DFT results

- hydroxylated (101) face of α-cristobalite SiO$_2$ with 4.9 OH nm⁻² present as single silanols, band of the scissor of CH2 bonded to C and O (3 modes per cell) at the reacting site after the step O-H* + Hf(OEt)4 → O-Hf(OEt)3* + EtOH, in-plane cell area of 1.6 nm²: r²SCAN+rVV10 (remark: such values missed their lab check in r2SCAN+rVV10; the product may have lower forms) harmonic vibrational frequency (intensity-weighted average) 1503 1/cm, harmonic frequency of the deuterated isotopologue (D replacing H) 1114 1/cm